Crystal  Space group  Case  Theory  Remark  Result
orthorhombic In4SnTe7  Pmn2_1  (110) surface  r²SCAN+rVV10  perhaps lowered by a distortion  specific surface energy 0.37 J/m^2
monoclinic Nb3SBr6Cl  Cm  -  r²SCAN+rVV10  -  net magnetic moment μ 0.00 μ_B/atom
monoclinic ZnScGaO4  P2/m  -  r2SCAN meta-GGA  without LO-TO splitting  maximum zone-center phonon frequency (no LO-TO splitting) 668 cm^-1
Hf3ZrO  P-1  (2-11) surface  r2SCAN meta-GGA  -  work function φ 3.42 eV
Mn3Zn11  Cmmm  -  r2SCAN meta-GGA  -  largest atomic magnetic moment 3.57 μ_B; spontaneous magnetization 0.00 T; modulus of the electron spin polarization P(E_F) 0.00 %; magnetic energy difference ΔE = E_other − E_FM (lowest-energy other order) -33 meV per magnetic atom
Cu3In2GaSe6  C2  -  r2SCAN meta-GGA  -  ρ 5.65 g/cm^3; E_hull (compound itself excluded from the hull) 4 meV per atom; atomization energy per atom 3.43 eV atom⁻¹
half-Heusler YPdSb  F-43m  -  r²SCAN+rVV10  -  calculated band gap 0.28 eV
tetragonal CuCdAuSiTe4  I-4  (001) surface  r²SCAN+rVV10  -  specific surface energy 0.47 J/m^2